Simulation summary

Q: What does r2SCAN+D3(BJ)-ATM give for NiAs-type SnCu?
A: The density of states N(E) averaged over approximately EF ± 0.4 eV is 0.283 states/eV per atom.

Q: What does HSE06@PBE give for the (010) surface plane of GeSi5 (No. 44) (H-terminated 5.8 Å slab)?
A: The CBM depth below vacuum is 2.96 eV.

Task: estimate the PBE result for a silver substitutional on zinc in NiZnSn2 (No. 164) (doped with 25% silver and biaxially strained by -2% in the (0001) plane).
Answer: unit-cell parameter a 4.156 angstrom, c 5.246 angstrom, average of the 8 shortest interatomic distances from the doping site 2.816 angstrom and ΔV/V (per-atom volumes) 2.053 %

Q: What does PBE+D3(BJ) give for MgIn3 (No. 139)?
A: The density of states N(E) averaged over approximately EF ± 0.2 eV is 0.432 states/eV per atom and the Fermi velocity averaged over the Fermi surface is 12.46 10⁵ m/s.

Q: What does PBE give for a bismuth substitutional on tantalum in ordered TiTa0.5Nb0.5Ru2 (No. 123) (1 out of 4) (remark: doubtful: it includes the strain energy of another functional's geometry)?
A: The ΔE_sub is 1.92 eV.

Q: What does non-SCC DFTB+LJ (tight binding) give for a two-dimensional (2D) nanosheet of 3R-MoS2 (layer number N = 1)?
A: The electron band mass is 0.61 m₀.

Task: estimate the PBE result for the (11-20) surface plane of LiMgH3 (No. 161) (5.0 Å slab).
Answer: surface formation energy 0.57 J m-2

Q: What does PBEsol give for a zinc substitutional on aluminum (site 2 of 2) in ordered In0.5Ga0.5AlO3 (No. 8) (1 out of 6) (remark: doubtful)?
A: The total magnetic moment per cell is 1 μB.

Q: What does PBE give for a neutral oxygen vacancy defect (next to 2 Mg and 2 Ti) in karrooite (MgTi2O5) (simulation box of 48 atoms)?
A: The average nearest-neighbor outward relaxation at the defect site is 0.255 angstrom and the greatest distance moved by any host atom is 0.287 angstrom.

Q: What does LDA give for the (001) surface plane of high-temperature clinoenstatite (MgSiO3) (4.9 Å slab) (remark: doubtful: it includes the strain energy of another functional's geometry)?
A: The surface formation energy is 1.23 J m-2.

Q: What does PBEsol give for a neutral oxygen vacancy defect (site 3 of 3) in HfSn3O8 (No. 12) (relative to the pure elements, supercell of 36 atoms)?
A: The formation enthalpy is 4.24 eV.

Q: What does PBEsol give for CuMgZnGaS4 (I-4)?
A: The electron band mass is 0.18 m₀.

Task: estimate the MACE-MPA-0+D3(BJ) (machine-learned potential) result for a neutral sulfur-on-tin antisite defect in TiSnS3Se (No. 156) (relative to the pure elements, supercell of 24 atoms).
Answer: formation enthalpy 2.25 eV

Q: What does r2SCAN+rVV10 give for a neutral In vacancy (site 2 of 3) in InGaN2 (P3m1) (36-atom cell)?
A: The calculated energy separation between the highest filled and lowest empty states is 0.068 eV.

Task: estimate the optB88-vdW result for Hg substituting for In in InFe3O6 (R3) (1 in 4) (remark: doubtful: it includes the strain energy of another functional's geometry).
Answer: ΔE_sub 3.56 eV

Q: What does rSCAN give for a neutral Te-on-Se antisite in Li2Cu2SeTe (P4mm) (24-atom cell, from the pure elements)?
A: The formation enthalpy is 0.45 eV.

Task: estimate the PBEsol result for a neutral chromium vacancy defect in TiCrC2 (No. 166) (relative to the pure elements, supercell of 28 atoms).
Answer: formation enthalpy 4.97 eV

Q: What does GFN1-xTB (tight binding) give for diamond cubic Si (No. 227)?
A: The longitudinal sound speed in the polycrystalline material is 8.319 km/s, the transverse elastic wave velocity in the polycrystal is 4.712 km/s and the θD from the mean sound velocity is 556.8 K.
As measured, it has a longitudinal speed of sound of 8.47 km/s, a transverse speed of sound of 5.84 km/s (approximate, anisotropic) and a Debye temperature of 645 K (cubic, single crystal).

Task: estimate the r2SCAN result for the (11-20) surface plane of NaLaOSe (No. 160) (6.0 Å slab).
Answer: E_vac − E_VBM 4.41 eV

Q: What does PBEsol give for InAl2As2Sb (No. 44)?
A: The calculated min. direct gap is 0.476 eV.

Q: What does PBE give for MnFe2Co (Imma) (remark: doubtful: it includes the strain energy of another functional's geometry)?
A: The E_form is 0.03 eV/atom.

Q: What does PBE+D3(BJ) give for a nitrogen substitutional on sulfur (site 5 of 7) in ordered MoS1.75Se0.25 (No. 156) (dopant: N, 3.57%)?
A: The unit-cell parameter a is 3.158 angstrom, the c is 24.20 angstrom, the average of the 3 shortest interatomic distances from the doping site is 2.008 angstrom and the ΔV/V (per-atom volumes) is -0.858 %.

Q: What does revPBE give for the (001) surface of FePtSi2 (P21) (14.0 Å film) (remark: doubtful: it includes the strain energy of another functional's geometry)?
A: The surface formation energy is 1.35 J m-2.

Task: estimate the HSE06@PBE result for a sheet of WMoSe4 (Pmmn) (1 layer).
Answer: CBM depth below vacuum 3.37 eV

Q: What does PBE give for the (001) surface of Ta2NbC3 (Immm) (14.1 Å film)?
A: The work function is 4.20 eV.

Q: What does PBE give for a neutral antimony-on-ruthenium antisite defect in marcasite-type RuSb2 (biaxially strained by -2.4% in the (001) plane, cell of 24 atoms)?
A: The calculated energy separation between the highest filled and lowest empty states is 0.000 eV.

Task: estimate the r2SCAN result for the (001) surface plane of Ti2VN3 (No. 139) (18.8 Å slab).
Answer: density of states N(E) averaged over approximately EF ± 0.2 eV 0.509 states/eV per atom

Task: estimate the PBE result for a bismuth substitutional on hafnium (next to 3 C and 3 N) in Hf2ZrCN2 (No. 156) (1 out of 8).
Answer: ΔE_sub 6.77 eV

Q: What does PET-OMat-S (machine-learned potential) give for ordered Sn0.625Si0.375 (No. 215)?
A: The K0 is 46 GPa.

Q: What does PBE give for a (110)-oriented film of TiO2 (≈10 Å thick, O → Se substitution at the outermost O sites) (remark: doubtful)?
A: The density of states N(E) averaged over approximately EF ± 0.2 eV is 0.269 states/eV per atom and the spin polarisation near the Fermi level is 33.08 %.

Task: estimate the PBE result for a selenium substitutional on phosphorus (8-fold site) in Sr3P4 (No. 9) (1 out of 16) (remark: doubtful: it includes the strain energy of another functional's geometry).
Answer: ΔE_sub 0.18 eV

Q: What does rVV10 give for ordered GeS0.25Se0.5Te0.25 (No. 6)?
A: The unit-cell parameter a is 4.570 angstrom, the lattice parameter b is 3.977 angstrom and the c is 11.35 angstrom.